First-principles data

formula; symmetry; case; theory; remark; result
a-Si3N4 surface at coverages of 4.3 nm⁻² for F and 4.3 nm⁻² for NH; -; reaction aniline → NHPh* + H* (by N-H scission, opening one of the surface's Si-N bonds), 1.16 nm² cell, gas at 10 Pa; transition-state theory on HSE06-D3(BJ)//r2SCAN+rVV10; "r2SCAN+rVV10 missed its lab check on sticking probabilities; its edge-sharing tetrahedra may be unusually reactive; one patch of a glass that a learned potential made; the product can fall back, so it assumes a further step that takes 1 s; the slab has a lower form"; "log10 of net reaction events per site per second at 150 °C, disregarding competing reactions -4.3; log10 of net reaction events per site per second at 250 °C, disregarding competing reactions -3.7; log10 of net reaction events per site per second at 350 °C, disregarding competing reactions -4.1; log10 of net reaction events per site per second at 450 °C, disregarding competing reactions -5.3"
reaction of H2O with Si(OSiH3)3(OP(O)(OH)2) in aqueous solution to form Si(OH)(OSiH3)2(OP(O)(OH)2) and SiH3(OH); -; undissociated molecules at 1 mol/L in pure water, no explicit solvent; PBE0-D3(BJ)/SMD//B3LYP-D4; checked against only a few measurements; reaction Gibbs energy Δ_rG at 25 °C 1.9 kJ/mol
CO adsorbate on the Ni/Si-terminated NiSi(111) slab with a pre-existing Si adlayer of 13.0 atoms nm⁻²; -; 1.16 nm² cell; r2SCAN+rVV10//rev-vdW-DF2; the same calculation in rev-vdW-DF2 missed its lab check on clean surfaces; "adsorption energy (negative values indicate binding) -0.29 eV; change in adsorption energy relative to the clean surface (positive = weaker binding) 0.78 eV"
gas-phase electron-impact dissociative ionization e + (CH2SiH3)2 → SiH3CH2CH2SiH2⁺ + H + 2e; -; parent molecule: 1,4-disilabutane; r2SCAN-D4//ωB97X-D3(BJ); not checked against measurements; reaction threshold energy from thermochemistry at 0 K 10.09 eV
adsorbate-free Si0.5Ge0.5(100) with p(2×2) dimer buckling; -; one impact of a neutral 50 eV Ar atom, incident at 75° from the normal, on a line that passes 1.98 Å from Ge at the top and 1.95 Å from Si 0.9 Å below the top, slab at 0 K, at the moment of the greatest force on the projectile; RPBE on r2SCAN geometries; "not checked against measurements; one trajectory, not a mean"; E_pot − E_pot(slab at rest, projectile at ∞) 4.50 eV
surface decomposition of CHNH* to CNH* + H* on the Al termination of RuAl(100); -; -; RPBE//rev-vdW-DF2; -; barrier height from the adsorbed reactant to the transition state 1.25 eV
sinoite (disilicon dinitride oxide); -; interstitial Al (Al(i)); DD-RSH-CAM; "a lower state may be missing; the host's gap may be too wide; this method missed its lab check"; "charge-state transition level (+3/+2) referenced to the VBM 2.68 eV; charge-state transition level (+3/+2) under the CBM 5.43 eV; charge-state transition level (+2/+1) referenced to the VBM 3.38 eV; charge-state transition level (+2/+1) under the CBM 4.72 eV; charge-state transition level (−2/−3) referenced to the VBM 7.07 eV; charge-state transition level (−2/−3) under the CBM 1.04 eV"
PZT 50/50 (Pb2ZrTiO6); R3m; interstitial Na (Na(i)); DD-RSH-CAM; "a lower state may be missing; this method missed its lab check"; "charge-state transition level (+1/0) referenced to the VBM 3.11 eV; charge-state transition level (+1/0) under the CBM 1.28 eV"
glassy InGaZnO4; -; "Zn atom (neighbours O at 1.89, 1.94, 1.95 and 1.99 Å; nearest metal Zn at 2.90 Å; 2.52 Å from the defect) at interstitial H (charge +1; as a hydroxyl; nearest metals In at 2.4 Å, Zn at 2.5 Å, Zn at 2.6 Å, In at 2.6 Å and Ga at 2.7 Å)"; HSE06 on r2SCAN geometries; "such values missed their lab check; a learned potential made the glass; the sign means little, as η is near 1"; "⁶⁷Zn NQCC (C_Q) -17.5 MHz; asymmetry parameter of the nuclear quadrupole interaction 0.89"
β-gallium oxide; C2/m; H-Fe pair (H(i)–Fe(Ga)), charge +1, spin 5/2, on the Ga site with 6 O at a mean 2.00 Å, about Cs symmetry, nucleus: O with 3 Ga at 1.86 to 2.08 Å and 1 Fe at 2.13 Å, 2.13 Å from the atom with the most spin, mean of 2 alike; DD-PBE0 on HSE06 geometries; -; "a_iso(¹⁷O) -9.39 MHz; ¹⁷O anisotropic hfi parameter (A∥ − a)/2 -2.54 MHz; C_Q(¹⁷O) -2.64 MHz; Voronoi atomic spin population ρ 0.069 electrons"
MoF6* + B* → MoF5* + BF* on Mo(110) (23.2 B/nm² precoverage); -; 1.12 nm² cell; harmonic transition-state theory on r2SCAN+rVV10//rev-vdW-DF2; "the same calculation in rev-vdW-DF2 missed its lab check on clean surfaces' barriers; a ligand has nearly left the adsorbed molecule; only an estimate, as no saddle converged"; lg(k_rev/s⁻¹) at 300 °C, site-normalised, unit coverages -4.3
HfO2 on GaN(0001); -; model's 2 O atoms bonded to one Ga and one Hf in the amorphous HfO2 in a stack; PBEsol on HSE06 geometries; "atoms' shifts narrowly missed their lab check; one small model of the interface"; "average O 1s binding-energy shift in the initial-state approximation, referenced to the mean of the oxygen atoms inside the amorphous HfO2 -0.57 eV; minimum initial-state O 1s core-level shift relative to the mean line inside the amorphous HfO2 -0.64 eV; max initial-state ΔE_B(O 1s) relative to the average E_B inside the amorphous HfO2 -0.49 eV"
BOC(CH3)(CHC(CH3)(O))* → acac* + B* on the Rh(111) surface; -; acac: acetylacetonate; RPBE//rev-vdW-DF2; a much lower path may exist; barrier height from the adsorbed reactant to the transition state 1.62 eV
HfO2 (Pca2₁) doped with C at 6.25% of the cation sublattice; -; stress-free, one quasi-random Hf30C2O64 cell; r2SCAN+rVV10; -; "mass density ρ 10.025 g/cc; effective polar optical phonon frequency 319 cm⁻¹"
single gas-phase pair of neutral Ar and Sr atoms; -; lowest electronic state found, relative to the separate atoms; scalar-relativistic Hartree-Fock; not checked against measurements; "interatomic potential energy U(r) at r = 0.6 Å 747.7 eV; interatomic potential energy U(r) at r = 0.7 Å 474.5 eV; interatomic potential energy U(r) at r = 0.8 Å 316.9 eV; interatomic potential energy U(r) at r = 0.9 Å 215.0 eV; interatomic potential energy U(r) at r = 1 Å 145.5 eV; interatomic potential energy U(r) at r = 1.1 Å 101.4 eV"
gaseous Al(acac)2⁻; -; anion of: bis(acetylacetonato)aluminium; ωB97M-V//ωB97X-D3(BJ); "a ground state's spin is unsure; spin-contaminated"; multiplicity of the most stable spin state 1
gas-phase dissociative electron attachment e⁻ + Si(nPr) → Si⁻ + nPr; -; -; r2SCAN-D4//ωB97X-D3(BJ); not checked against measurements; reaction threshold energy from thermochemistry at 0 K 1.13 eV
vapor-phase elimination of atomic Br from MgBr2 to give MgBr; -; -; ωB97M-V//ωB97X-D3(BJ); not checked against measurements; bond dissociation energy (BDE) at 0 K 4.09 eV
gas-phase dissociative electron attachment e⁻ + Ru(allyl)I → Ru(allyl) + I⁻; -; -; PBE0-D3(BJ)//ωB97X-D3(BJ); not checked against measurements; reaction threshold energy from thermochemistry at 0 K 0.14 eV
Ru(0001), with a quarter layer of O in hcp hollows (2×2); -; C atom (bonded to 2 O and C) of intact adsorbed acetic acid, coverage 0.99 per nm²; r2SCAN ΔSCF on r2SCAN+rVV10 geometries; -; C 1s binding energy (referenced to the Fermi level, calibrated to one measured line) 287.69 eV
gas-phase reaction CH3NH2 → CH3 + NH2; -; -; ωB97M-V//PBE0-D3(BJ); -; reaction enthalpy Δ_rH at T = 298 K 355.5 kJ/mol
gaseous Zn(SiH3)Cl; -; -; ωB97X-D3(BJ); -; dipole moment 2.04 D
monoclinic zirconia; P2_1/c; interstitial Ru (Ru(i)); r2SCAN with HSE06 band edges; "a lower state may be missing; less sure for a partly filled d or f shell; an unsure finite-size correction; the carriers may be the host's own; a charge may not be stable; the host's gap may be too narrow"; "charge-state transition level (+5/+4) referenced to the VBM 0.38 eV; charge-state transition level (+5/+4) under the CBM 4.83 eV"
orthorhombic dicobalt phosphide; -; -; rev-vdW-DF2; "not checked against measurements; a lower electronic state may exist"; formation enthalpy (from solid Co and black phosphorus) -0.52 eV atom⁻¹
copper (Cu); Fm-3m; unsupported 1.14-nm-thick nanosheet with (110) faces, made, 9 atomic layers, 300 K, current along [1-10]; RPBE on rescaled r2SCAN geometries; not checked against measurements; "conductance per unit width in the ballistic limit 17.2 G₀/nm; conductance per unit cross-section in the ballistic limit 1.14 ×10¹⁵ S/m²; ballistic G/A as a fraction of the bulk value 1.02; conductivity relative to bulk at the same constant relaxation time 1.02"
alumina (Al2O3); R-3c; corundum-type structure, in shear on (01-12) along [0-111], other stresses relaxed; r2SCAN meta-GGA; -; "strain normal to the shear plane at 18.4% shear strain 4.9 %; strain normal to the shear plane at 18.8% shear strain 5.7 %; strain normal to the shear plane at 19.2% shear strain 12.3 %; strain normal to the shear plane at 21% shear strain 15.8 %"
gas-phase dissociative attachment (e + Co(CO)2(NO) → NO⁻ + Co(CO)2); -; -; ωB97M-V//ωB97X-D3(BJ); "not checked against measurements; the double hybrid and the other functionals disagree; spin-contaminated"; reaction threshold energy from thermochemistry at 0 K 1.40 eV
gaseous CH3; -; name: methyl radical; r2SCAN-D4//ωB97X-D3(BJ); not checked against measurements; "vertical ionization energy 10.12 eV; vertical photodetachment energy of the anion 0.21 eV"
NH(ads) on Ir(211); -; -; rev-vdW-DF2; -; "net Bader charge of the adsorbate -0.50 e; adsorbate-induced work function change, one adsorbate per 1.09 nm² -0.36 eV; largest harmonic frequency of the adsorbed species 3370 cm⁻¹"
ditantalum nitride (Ta2N); P-31m; Ni-for-N substitution (Ni(N)), the lowest of the inequivalent sites; r2SCAN meta-GGA; -; "partial charge on nickel from Bader analysis -1.66 e; magnetic moment on the Ni atom 0.0 Bohr magnetons; V_rel 11.8 Å3; shortest Ni-Ta interatomic distance 2.33 angstrom"
an isolated pair of neutral Be and Zr atoms; -; lowest electronic state found; scalar-relativistic r2SCAN; -; "energy of the highest occupied orbital at an internuclear distance of 0.1 Å -4.25 eV; energy of the highest occupied orbital at an internuclear distance of 0.125 Å -3.85 eV; energy of the highest occupied orbital at an internuclear distance of 0.15 Å -3.83 eV; energy of the highest occupied orbital at an internuclear distance of 0.2 Å -3.12 eV; energy of the highest occupied orbital at an internuclear distance of 0.25 Å -4.19 eV; energy of the highest occupied orbital at an internuclear distance of 0.3 Å -4.09 eV"
the gas-phase reaction AsH2Et → AsH + C2H6; -; -; PBE0-D3(BJ); -; "transition-state imaginary wavenumber (magnitude) 208 cm⁻¹; As-H distance of the breaking bond at the TS 1.659 angstrom; As-C distance of the breaking bond at the TS 2.362 angstrom; forming C-H bond length in the transition state 1.264 angstrom"